Simulation summary

[DFT (r2SCAN)] AgTi4P6O24 in P-1, triclinic, (100) face, outermost layer O (out of AgO2), subsurface O, from the bulk band edges: CBM depth below vacuum = 8.11 eV
[r²SCAN+U] V2Mn2CsO7Cl in Pma2, orthorhombic, (001) face, outermost layer Mn, subsurface Cl, from the bulk band edges: CBM depth below vacuum = 3.01 eV
[DFT (r2SCAN)] HoAl3(BO3)4 in R32, (11-23) surface, ending in 3 O over B, from the bulk band edges (remark: 4f levels left out): CBM depth below vacuum = 1.33 eV
[r²SCAN+rVV10] Sr3Ba3As2P4 in P-62m, hexagonal, (10-10) face, outermost layer Ba, subsurface 2 P, from the bulk band edges: CBM depth below vacuum = 1.95 eV
[DFT (r2SCAN)] BT4 in Pmmn, orthorhombic, (001) face, outermost layer 2 O, subsurface O, from the bulk band edges: CBM depth below vacuum = 4.31 eV
[hybrid DFT (HSE06)] Cu4Y4K2Se9 in C2/m, monoclinic, (001) face, outermost layer KCu, subsurface Se, from the bulk band edges: CBM depth below vacuum = 3.17 eV
[DFT (r2SCAN)] BaCa(O2)2 in P-1, (001) surface, ending in half a plane of O over Ba, from the bulk band edges: CBM depth below vacuum = 0.30 eV
[DFT (r2SCAN)] GaAg2BS4 in I-4, tetragonal, (102) face, outermost layer 2 S, subsurface Ag2GaBS, from the bulk band edges: CBM depth below vacuum = 3.85 eV